Relaxed structures from a DFT study of these cases:
- the step along [-12-10] (that of faces tilted towards (0001)) on the (10-11) surface of Co (P63/mmc); unreconstructed, terrace ending in a close pair of planes, one layer high, from the vicinal (30-34) surface with terraces 14.5 Å wide
- the (30-34) surface of Co (P63/mmc); unreconstructed, terrace ending in a close pair of planes, vicinal to (10-11)

They can include metastable forms, forms that only their symmetry keeps from distorting, and reference structures, such as a clean host or a free molecule. Many lattices were held, and may come from another functional.

A slab (62 Co atoms, net moment 100.5 μB), relaxed in PBEsol:
62
Lattice="2.4539 0 0 0 14.6097 0 0 0 29.9" pbc="T T F"
Co 0.613 12.559 6.146
Co 1.84 14.54 6.627
Co 1.84 2.32 6.65
Co 0.613 4.354 7.187
Co 0.613 6.757 7.204
Co 1.84 11.199 7.693
Co 1.84 8.8 7.755
Co 0.613 1.085 8.345
Co 0.613 13.241 8.335
Co 1.84 3.105 8.882
Co 1.84 5.535 8.895
Co 0.613 7.556 9.443
Co 0.613 9.989 9.456
Co 1.84 12.002 10.026
Co 1.84 14.461 10.063
Co 0.613 1.872 10.638
Co 0.613 4.305 10.633
Co 1.84 6.324 11.197
Co 1.84 8.761 11.196
Co 0.613 10.779 11.774
Co 0.613 13.216 11.776
Co 1.84 0.632 12.363
Co 1.84 3.074 12.364
Co 0.613 5.095 12.932
Co 0.613 7.526 12.928
Co 1.84 9.545 13.506
Co 1.84 11.98 13.506
Co 0.613 1.837 14.092
Co 0.613 14.005 14.087
Co 1.84 3.862 14.664
Co 1.84 6.297 14.661
Co 0.613 8.313 15.239
Co 0.613 10.747 15.236
Co 1.84 0.604 15.813
Co 1.84 12.773 15.808
Co 0.613 2.63 16.394
Co 0.613 5.065 16.394
Co 1.84 7.083 16.972
Co 1.84 9.515 16.968
Co 0.613 11.536 17.536
Co 0.613 13.978 17.537
Co 1.84 1.394 18.124
Co 1.84 3.831 18.126
Co 0.613 5.849 18.704
Co 0.613 8.286 18.703
Co 1.84 10.304 19.267
Co 1.84 12.738 19.262
Co 0.613 0.148 19.837
Co 0.613 2.608 19.874
Co 1.84 4.621 20.444
Co 1.84 7.054 20.457
Co 0.613 9.074 21.005
Co 0.613 11.504 21.018
Co 1.84 1.368 21.565
Co 1.84 13.524 21.555
Co 0.613 5.81 22.145
Co 0.613 3.411 22.207
Co 1.84 7.853 22.696
Co 1.84 10.256 22.713
Co 0.613 12.29 23.25
Co 0.613 0.07 23.273
Co 1.84 2.051 23.754

A slab (44 Co atoms, net moment 72.1 μB), relaxed in PBEsol:
44
Lattice="2.4539 0 0 0 14.6097 0 0 0 24.7" pbc="T T F"
Co 0 3.383 6.139
Co 1.227 5.376 6.609
Co 1.227 7.765 6.646
Co 0 9.804 7.188
Co 0 12.207 7.204
Co 1.227 2.031 7.69
Co 1.227 14.251 7.756
Co 0 4.084 8.318
Co 0 6.535 8.336
Co 1.227 8.554 8.881
Co 1.227 10.986 8.895
Co 0 13.009 9.441
Co 0 0.832 9.457
Co 1.227 2.848 10.018
Co 1.227 5.299 10.053
Co 0 7.324 10.63
Co 0 9.763 10.632
Co 1.227 11.785 11.198
Co 1.227 14.217 11.198
Co 0 1.622 11.768
Co 0 4.052 11.768
Co 1.227 6.077 12.345
Co 1.227 8.532 12.355
Co 0 10.558 12.932
Co 0 12.988 12.932
Co 1.227 0.392 13.502
Co 1.227 2.825 13.502
Co 0 4.847 14.068
Co 0 7.286 14.07
Co 1.227 9.311 14.647
Co 1.227 11.762 14.682
Co 0 13.778 15.243
Co 0 1.601 15.259
Co 1.227 3.624 15.805
Co 1.227 6.055 15.819
Co 0 8.074 16.364
Co 0 10.526 16.382
Co 1.227 0.358 16.944
Co 1.227 12.579 17.01
Co 0 2.402 17.496
Co 0 4.806 17.512
Co 1.227 6.844 18.054
Co 1.227 9.234 18.091
Co 0 11.227 18.561

A slab (62 Co atoms, net moment 100.6 μB), relaxed in PBEsol:
62
Lattice="2.4539 0 0 0 14.6097 0 0 0 29.3" pbc="T T F"
Co 0 0.104 6.08
Co 0 12.333 6.106
Co 1.227 2.134 6.609
Co 1.227 4.541 6.627
Co 0 6.583 7.171
Co 0 8.995 7.176
Co 1.227 11.006 7.691
Co 1.227 13.464 7.757
Co 0 0.883 8.31
Co 0 3.31 8.317
Co 1.227 5.333 8.863
Co 1.227 7.764 8.871
Co 0 9.783 9.43
Co 0 12.21 9.46
Co 1.227 2.083 10.055
Co 1.227 14.252 10.051
Co 0 4.098 10.615
Co 0 6.532 10.612
Co 1.227 8.553 11.179
Co 1.227 10.984 11.188
Co 0 0.839 11.774
Co 0 13.004 11.769
Co 1.227 5.301 12.346
Co 1.227 2.866 12.352
Co 0 7.322 12.912
Co 0 9.751 12.916
Co 1.227 11.773 13.491
Co 1.227 14.214 13.494
Co 0 1.63 14.079
Co 0 4.069 14.076
Co 1.227 8.517 14.649
Co 1.227 6.093 14.651
Co 0 10.541 15.224
Co 0 12.98 15.221
Co 1.227 0.396 15.806
Co 1.227 2.837 15.809
Co 0 4.859 16.384
Co 0 7.287 16.388
Co 1.227 11.744 16.948
Co 1.227 9.309 16.954
Co 0 1.606 17.531
Co 0 13.771 17.526
Co 1.227 3.626 18.112
Co 1.227 6.057 18.121
Co 0 8.078 18.688
Co 0 10.512 18.685
Co 1.227 0.358 19.249
Co 1.227 12.527 19.245
Co 0 2.4 19.84
Co 0 4.827 19.87
Co 1.227 6.845 20.429
Co 1.227 9.276 20.437
Co 0 11.3 20.983
Co 0 13.727 20.99
Co 1.227 1.146 21.543
Co 1.227 3.604 21.609
Co 0 5.615 22.124
Co 0 8.027 22.129
Co 1.227 10.069 22.673
Co 1.227 12.476 22.691
Co 0 2.276 23.194
Co 0 14.506 23.22

A slab (44 Co atoms, net moment 72.1 μB), relaxed in PBEsol:
44
Lattice="2.4539 0 0 0 14.6097 0 0 0 24.1" pbc="T T F"
Co 1.84 3.159 6.101
Co 1.84 5.548 6.067
Co 0.613 7.58 6.592
Co 0.613 9.984 6.621
Co 1.84 12.021 7.171
Co 1.84 14.435 7.183
Co 0.613 1.842 7.682
Co 0.613 4.304 7.747
Co 1.84 6.333 8.295
Co 1.84 8.761 8.305
Co 0.613 10.778 8.863
Co 0.613 13.207 8.872
Co 1.84 0.622 9.429
Co 1.84 3.049 9.455
Co 0.613 5.095 10.036
Co 0.613 7.537 10.042
Co 1.84 9.553 10.612
Co 1.84 11.988 10.612
Co 0.613 1.827 11.192
Co 0.613 14.009 11.183
Co 1.84 3.848 11.754
Co 1.84 6.291 11.759
Co 0.613 8.319 12.341
Co 0.613 10.761 12.346
Co 1.84 0.601 12.917
Co 1.84 12.782 12.908
Co 0.613 2.621 13.488
Co 0.613 5.056 13.488
Co 1.84 7.073 14.058
Co 1.84 9.515 14.064
Co 0.613 11.561 14.645
Co 0.613 13.987 14.671
Co 1.84 1.402 15.228
Co 1.84 3.832 15.237
Co 0.613 5.849 15.795
Co 0.613 8.277 15.805
Co 1.84 10.306 16.353
Co 1.84 12.768 16.418
Co 0.613 0.175 16.917
Co 0.613 2.589 16.929
Co 1.84 4.626 17.479
Co 1.84 7.03 17.508
Co 0.613 9.061 18.033
Co 0.613 11.451 17.999
